Compound; Space group; Theory; Volume [Å³ per atom]
C7H3Br2NO; P-1, #2; r²SCAN+rVV10; 13.4
Eu2BiInO7; Imma; DFT (r2SCAN); 13.9
AgPd2F11; Ibam, #72; r²SCAN+rVV10; 15.1
Sr3Pt4Sn4; I-43m, #217; DFT (r2SCAN); 26.1
Rb2USb2S6; C2/m; r²SCAN+rVV10; 29.6
Ba2GeTe5; Cm; r²SCAN+rVV10; 37.8
La5Sn; Cmmm; DFT (r2SCAN); 34.1
ScIrSn2; Cmcm, #63; DFT (r2SCAN); 20.4